Simulation summary

| compound | symmetry | system | method | net magnetization [Bohr magnetons per atom] |
|---|---|---|---|---|
| CrIr3 | Pm-3m | (311) surface, 6.8 Å film | DFT-r2SCAN | 0.55 |